otherwise clean 2×1-reconstructed Ge(001) with the first atom's dimer partner replaced by one Ga atom, reaction Cl* + H* → HCl(g) (recombinative desorption) at neighbouring atoms of two dimers in one row (Ge-Cl and Ge-H), 2.56 nm² surface cell | transition-state theory on rev-vdW-DF2//r²SCAN+rVV10 (remark: r2SCAN+rVV10 missed its lab check on barriers; the saddle may be that of another motion) | log k (base 10, s⁻¹), 300 °C 0.5 | log k (base 10, s⁻¹), 400 °C 2.6 | log k (base 10, s⁻¹), 500 °C 4.1
Pca2₁ HfO2 with 6.25% Y on cation sites, compensated by vacancies on 1.56% of O sites, (001) film, -2% biaxial strain, Hf30Y2O63 SQS cell, homogeneous polarization switching via Pbcm with O crossing the cation planes | r²SCAN+rVV10 | anion switching displacement relative to the cations (mean) 0.697 angstrom | effective anion charge averaged over the switching path -1.98 e
amorphous In-Ga-Zn-O (In:Ga:Zn = 5:1:6), Zn atom (bonded to 4 O; 3.93 Å from the defect) at an O vacancy holding one H (charge -1; as H on metal; the missing O was bonded to 2 In and 1 Ga; nearest metals Ga at 1.6 Å, In at 1.7 Å, In at 2.4 Å, Zn at 3.3 Å and Zn at 3.7 Å) | LAK on r²SCAN geometries (remark: such values missed their lab check; a learned potential made the glass; it may ionize in a larger cell; metals trap two of the electrons, and in HSE06 such forms are almost never as stable as charge +1) | electric quadrupole interaction constant C_Q(⁶⁷Zn) 26.2 MHz
near-interface Al_Zn in an a-Al2O3/a-InGaZn4O7 stack, site in the amorphous InGaZn4O7 film, 1.5 Å off interface 2, CN = 4 (O) | HSE06 (remark: one site in one model; shallow levels aren't counted) | stable defect charge from VBM to CBM of amorphous InGaZn4O7 1 e
short-circuited WN(0001)/HfO2(001)/WN(0001) capacitor with a polar Pca2_1 film and W-terminated electrodes, 8 cation monolayers, single-domain state, abrupt contacts to NiAs-type WN strained onto the film, P defined relative to centrosymmetric cubic fluorite | r²SCAN+rVV10 (remark: not checked against measurements; the electrode is strained by up to 6.7%) | E⊥ in the film (normal to the film plane, negative if opposing P) 2.9 MV/cm
alpha-quartz germanium oxide (space group P3_121), H_i–N_O complex, charge +1, spin 1/2, about C1 symmetry, nucleus: Ge with 3 O at 1.71 to 1.73 Å and 1 N at 1.91 Å, 1.91 Å from the atom with the most spin, mean of 2 alike | PBEsol on HSE06 geometries | nuclear quadrupole coupling constant CQ of ⁷³Ge -34.9 MHz | spin-up minus spin-down electron count in the atom's Voronoi cell -0.006 electrons
Ir (space group Fm-3m), Al-F pair (Al on Ir's site and F off-centre on a vacant Ir site), 108-site supercell | PBEsol on rescaled r²SCAN geometries (remark: the same calculation in r2SCAN missed its lab check on indium's pairs in Cu and Ag; may include binding to the vacancy beside F) | maximum binding energy among the configurations examined (attraction positive) 0.883 eV
near-interface Ge dangling bond with three Ge–Si back bonds in the SiO2/unstrained Si0.75Ge0.25(001) system, 0.5 Å into the Si0.75Ge0.25 from interface 2, total charge 0, reaction: Ge• + HCl → Ge-Cl + H | r²SCAN+rVV10 (remark: one path at one site in one model; not checked against measurements) | ΔE of reaction, isolated reactants to isolated products 1.09 eV
vacant O site near the boundary between Al2O3 and Al0.25Ga0.75N(0001), 2.7 Å into the amorphous Al2O3 from interface 1, the Ga face, (0001), of Al0.25Ga0.75N against Al2O3, total charge +2, reaction: H in the O vacancy + H on a nearby anion → the vacancy + H2 | HSE06 + transition-state theory with a kT/h prefactor (remark: one path at one site in one model; the products have a lower arrangement; not checked against measurements) | log10 of the backward rate constant in s⁻¹, including ZPE correction, at 125 °C 5.6 | log10 of the backward rate constant in s⁻¹, including ZPE correction, at 400 °C 8.8
BP (F-43m) with 6.25% of the B atoms replaced by Mg (2.7×10²¹ cm⁻³), neutral dopants arranged periodically, fixed undoped r2SCAN cell, without spin-orbit interaction | HSE06 on r²SCAN geometries (remark: not checked against measurements; its carriers are neither clearly free nor bound; the valence band edge is ill-defined) | doping shift ΔEv of the lowest-energy component of the split VB edge -1.136 eV | spectral weight carried by the lowest component of the split valence band maximum 27 % | doping-induced shift of the second-lowest sublevel of the split valence band edge 0.647 eV | spectral weight of the second-lowest sublevel of the split valence band edge 67 %
monoclinic hafnium dioxide, Lu_Hf–In_Hf complex, overall spin moment 0 μB when the defect charge is 0, 1 μB when it is -1 | DD-r²SCAN (remark: one charge is never the lowest (negative U); the carrier changes its orbital on the way; one vibration describes it poorly; the host also self-traps holes; from an extrapolated curve; such barriers missed their lab check, and real ones can be far lower) | ΔEb for h⁺ capture (Marcus), initial charge state -1 0.21 eV
splitting of the Si–N linkage of Si(OSiH3)2(NH2)-NHSiH3 (a molecular model of silicon oxynitride) by the H2PO4⁻ anion in aqueous media, with 3 extra explicit water molecules and 1 M etchant, via an associative route other than the lowest route identified | ωB97M-V/SMD//B3LYP-D4 (remark: this method missed its lab check; ωB97M-V's Si-N barriers are far below those from measured etch rates) | activation free energy at 25 °C (largest rise from the reactants or any earlier minimum) 41.6 kJ mol⁻¹
W on Ga's site near the interface of amorphous HfO2 on amorphous InGa3Zn2O8, 0.9 Å into the amorphous InGa3Zn2O8 from interface 2, at a site bonded to 4 O, Fermi level at the VBM of amorphous InGa3Zn2O8, against bcc W and α-Ga | HISS (remark: one site in one model; a hybrid's energy for a metal is a doubtful reference; not checked against measurements) | ΔEf, charge state +1 -1.09 eV | ΔEf, charge state 0 2.69 eV
4H-carborundum, Ti_Si–P_Si complex, polytype 4H, defect charge +1, Si position with 4-fold C coordination at 1.88-1.89 Å | r2SCAN (remark: such values missed their lab check) | initial-state C 1s core-level binding energy shift relative to the pristine crystal for an atom 3.4 Å from the defect center (higher value of 2 inequivalent site types at that distance) 0.54 eV | Si 2p initial-state CLS (binding-energy scale, perfect-crystal reference) of one atom at a distance of 3.5 Å from the defect centre 0.33 eV | initial-state Si 2p ΔBE referenced to the defect-free host (1 atom, distance to defect center 4.1 Å, algebraic minimum over 2 nonequivalent sites at that distance) 0.29 eV | initial-state Si 2p core-level binding energy shift relative to the pristine crystal, averaged over 2 atoms at 4.1 Å from the defect center (higher value of 2 inequivalent site types at that distance) 0.46 eV | Si 2p initial-state CLS (binding-energy scale, perfect-crystal reference) of one atom at a distance of 4.6 Å from the defect centre 0.39 eV
•N≡Si2Ga dangling bond with an added F, near the interface of Si3N4 on polar-face GaN, 1.3 Å into amorphous Si3N4 from interface 1 (Ga face, (0001), of GaN) | r2SCAN (remark: one site in one model; the site was built around H, so may be tight; a lower structure may be missing; the passivant doesn't stay bonded at the defect; the defect moves or rebonds away from this site; not checked against measurements) | binding energy of F relative to a free F atom (positive if bound), charge state -1 before and after binding 2.72 eV | Eb vs. free F atom (EF = EV of GaN, positive when bound) 1.82 eV | F binding energy Eb (free-atom reference, positive if bound, EF at GaN midgap) 2.96 eV | F removal energy referenced to the free atom at EF = Ev + Eg of GaN (positive if bound) 4.14 eV
gaseous Ti(NMe2)3(OSiH3)⁺, doublet, cation of: tris(dimethylamido)(siloxo)titanium | ωB97X-D3(BJ) | ZPE 7.519 eV